DFT results

Formula & Case & Functional & Remark & Result \\
\hline
CH2OH adsorbed on Mo/N-terminated β-Mo2N(001) & - & rev-vdW-DF2 & the program warned about an electronic state & Bader charge on the adsorbate (net) -0.44 e; work function change upon adsorption at one adsorbate per 1.08 nm² -0.40 eV; highest-frequency harmonic mode of the adsorbate 3625 cm-1 \\
acetylacetone (enol) adsorbed on Si(110), with one H on each top Si atom & associative (non-dissociative) adsorption at 0.80 nm⁻² & r²SCAN+rVV10 & at best metastable, as a reacted form is lower in r2SCAN+rVV10 & Bader charge on the adsorbate (net, positive for electron loss) -0.01 e; shift in the local vacuum level above the surface upon adsorption -0.30 eV \\
SiIOCH3 adsorbed on Si-terminated TaSi2(10-12) & - & rev-vdW-DF2 & a pose with a barely broken bond is lower; some starts fell apart, so it may be short-lived & Bader charge on the adsorbate (net) -0.70 e; work function change upon adsorption at one adsorbate per 1.53 nm² -0.27 eV; highest-frequency harmonic mode of the adsorbate 3054 cm-1 \\
Sb(SiMe3)3 adsorbed on hydroxylated α-Al2O3(0001), with 15.3 bridging OH per nm² & coverage 0.73 per nm², intact & r²SCAN+rVV10 & - & Bader charge on the adsorbate (net, positive for electron loss) 0.08 e; shift in the local vacuum level above the surface upon adsorption -0.14 eV \\
dmap adsorbed on Al-terminated θ-CuAl2(001) precovered with 2.7 dmap per nm² & 1.83 nm² cell, dmap: 1-dimethylamino-2-propoxide & rev-vdW-DF2 & the surface itself rearranges; the layer rearranges into a higher form than its reference, and a lower one may exist; the search may have missed a lower arrangement of the layer & Bader charge on the adsorbate (net) -0.88 e; adsorption-induced work function shift Δφ -0.08 eV; highest-frequency harmonic mode of the adsorbate 3049 cm-1 \\
CH3N(CH2)CH2CH(CH3)O/Ni(111) adsorption system & - & rev-vdW-DF2 & - & Bader charge on the adsorbate (net) -0.62 e; work function change upon adsorption at one adsorbate per 0.85 nm² -1.65 eV; highest-frequency harmonic mode of the adsorbate 3020 cm-1 \\
CdMe2 adsorbed on bare Cu(111) & coverage 1.14 per nm², intact & r²SCAN+rVV10 & at best metastable, as a reacted form is lower in r2SCAN+rVV10 & Bader charge on the adsorbate (net, positive for electron loss) -0.03 e; ΔWF on adsorption -0.40 eV \\
adsorbed BOC(CF3)(CHC(CF3)(O)) on Ir(211) & - & rev-vdW-DF2 & - & Bader charge on the adsorbate (net) -0.45 e; work function change upon adsorption at one adsorbate per 1.82 nm² 0.31 eV; highest-frequency harmonic mode of the adsorbate 3058 cm-1 \\
tricarbonyl(1,3-cyclohexadiene)ruthenium adsorbed on TiN(111), with a full layer of O in the places of the next N, and H on one O in three & associative (non-dissociative) adsorption at 1.08 nm⁻² & r²SCAN+rVV10 & an idealized termination & Bader charge on the adsorbate (net, positive for electron loss) 0.04 e; ΔWF on adsorption 0.01 eV \\
RhCl(CO)* on Al/Rh-terminated RhAl(110) & - & rev-vdW-DF2 & - & Bader charge on the adsorbate (net) -1.32 e; work function change upon adsorption at one adsorbate per 1.01 nm² 0.44 eV; highest-frequency harmonic mode of the adsorbate 1829 cm-1 \\
atomic H adsorbed on Al/Sc-terminated Al3Sc(111) precovered with 10.3 H per nm² & lateral cell area: 1.16 nm² & rev-vdW-DF2 & - & Bader charge on the adsorbate (net) -0.83 e; adsorption-induced work function shift Δφ 0.09 eV; highest-frequency harmonic mode of the adsorbate 1032 cm-1 \\
CH2CCHC* on Ni/Si-terminated NiSi(111) & - & rev-vdW-DF2 & - & Bader charge on the adsorbate (net) -2.73 e; work function change upon adsorption at one adsorbate per 1.16 nm² -0.41 eV; highest-frequency harmonic mode of the adsorbate 3105 cm-1 \\
adsorbed TiCl4 on bare W(110) & associative (non-dissociative) adsorption at 0.88 nm⁻² & r²SCAN+rVV10 & at best metastable, as a reacted form is lower in r2SCAN+rVV10 & Bader charge on the adsorbate (net, positive for electron loss) -1.04 e; ΔWF on adsorption -0.33 eV \\
N(ads) on Mo(110) with an existing CN coverage of 5.3 nm⁻² & lateral cell area: 1.12 nm² & rev-vdW-DF2 & the layer rearranges into a higher form than its reference, and a lower one may exist & Bader charge on the adsorbate (net) -1.27 e; adsorption-induced work function shift Δφ 0.16 eV; highest-frequency harmonic mode of the adsorbate 539 cm-1 \\
CFO/Co(0001) adsorption system & - & rev-vdW-DF2 & - & Bader charge on the adsorbate (net) -0.54 e; work function change upon adsorption at one adsorbate per 0.85 nm² 0.33 eV; highest-frequency harmonic mode of the adsorbate 1425 cm-1 \\
CH3C(C)CH3/Ru(10-15) adsorption system & - & rev-vdW-DF2 & - & Bader charge on the adsorbate (net) -0.59 e; work function change upon adsorption at one adsorbate per 1.35 nm² -0.54 eV; highest-frequency harmonic mode of the adsorbate 3034 cm-1 \\
SiH3SiH2 adsorbed on Rh(111) precovered with 6.0 Cl per nm² & 1.01 nm² cell & rev-vdW-DF2 & a bond is so stretched that an adsorbate may be little more than its pieces; an adsorbed state may be short-lived & Bader charge on the adsorbate (net) 1.77 e; adsorption-induced work function shift Δφ 0.11 eV; highest-frequency harmonic mode of the adsorbate 2173 cm-1 \\
SiHCl2 on the Si-terminated (111) surface of CoSi2 & - & rev-vdW-DF2 & - & Bader charge on the adsorbate (net) -0.13 e; work function change upon adsorption at one adsorbate per 1.12 nm² 0.44 eV; highest-frequency harmonic mode of the adsorbate 2105 cm-1 \\
BMe3 adsorbed on α-quartz SiO2(0001) with 9.7 geminal silanols per nm² & associative (non-dissociative) adsorption at 0.70 nm⁻² & r²SCAN+rVV10 & - & Bader charge on the adsorbate (net, positive for electron loss) -0.01 e; shift in the local vacuum level above the surface upon adsorption 0.01 eV \\
CH3CHC on Si-terminated C54-TiSi2(111) & - & rev-vdW-DF2 & - & Bader charge on the adsorbate (net) -1.56 e; work function change upon adsorption at one adsorbate per 1.36 nm² -0.31 eV; highest-frequency harmonic mode of the adsorbate 3015 cm-1 \\
trisilylamine adsorbed on 4H-SiC(0001), with one OH on each top Si atom & associative (non-dissociative) adsorption at 1.02 nm⁻² & r²SCAN+rVV10 & an idealized termination & Bader charge on the adsorbate (net, positive for electron loss) 0.03 e; shift in the local vacuum level above the surface upon adsorption 0.05 eV \\
N2H4 adsorbed on hydroxylated hexagonal La2O3(0001), with 10.0 OH per nm² & coverage 0.83 per nm², intact & r²SCAN+rVV10 & distant slab atoms move, so it may depend on the cell's size; one of several forms of this termination; the surface is metastable, as it has a lower form; a bond of the surface opens & Bader charge on the adsorbate (net, positive for electron loss) 0.01 e; shift in the local vacuum level above the surface upon adsorption -0.15 eV \\
CF4 on NH2/NH-covered amorphous Si3N4 (4.3 and 4.3 per nm², respectively) & associative (non-dissociative) adsorption at 0.86 nm⁻² & r²SCAN+rVV10 & one small patch, and a learned potential made the glass; the surface is metastable, as it has a lower form & Bader charge on the adsorbate (net, positive for electron loss) -0.04 e; shift in the local vacuum level above the surface upon adsorption 0.27 eV \\
methanol molecule adsorbed on the clean (111) surface of Cu2O & associative (non-dissociative) adsorption at 0.81 nm⁻² & r²SCAN+rVV10 & - & Bader charge on the adsorbate (net, positive for electron loss) 0.06 e; shift in the local vacuum level above the surface upon adsorption -0.56 eV \\